Computed values

Task: estimate the r²SCAN ΔSCF result for a Ga atom (neighbours O at 1.88, 1.92, 2.00 and 2.01 Å; H at 1.68 Å; nearest metal Zn at 2.77 Å; 1.68 Å from the defect) at interstitial H (charge -1; as H on metal; nearest metals Ga at 1.7 Å, Zn at 1.8 Å, Ga at 3.1 Å, In at 3.4 Å and In at 3.5 Å) in InGaZnO₄ (amorphous, low density, 4.75 g/cm³) (remark: not checked against measurements; a learned potential made the glass; usually not the lowest form at this charge; without the cell's charged background, about 0.2 eV higher per unit of positive charge).
Answer: Ga 2p binding energy relative to the average for gallium in the defect-free film -0.35 eV

Q: What does HSE06 ΔSCF on r²SCAN geometries give for a Ga atom (neighbours O at 1.81, 1.84, 1.85 and 1.91 Å; nearest metal Ga at 3.12 Å; 2.4 Å from the defect) at interstitial H (charge +1; as a hydroxyl; nearest metals Ga at 2.3 Å, Ga at 2.4 Å, Ga at 2.4 Å, Ga at 2.8 Å and Ga at 3.0 Å) in a-Ga₂O₃ (remark: not checked against measurements; a learned potential made the glass; without the cell's charged background, about 0.2 eV higher per unit of positive charge)?
A: The Ga 2p binding energy relative to the average for gallium in the defect-free film is 0.57 eV.

Q: What does PBEsol ΔSCF on r²SCAN geometries give for the complex formed by a H interstitial and S substituting for N in GaN (charge 0, atom: Ga with 1 H at 1.61 Å, 3 N at 1.95 to 1.96 Å and 1 S at 2.35 Å, 1.6 Å from the defect) (remark: such values missed their lab check, which had only other elements)?
A: The Ga 2p core-level binding energy shift from the defect-free crystal is -0.38 eV.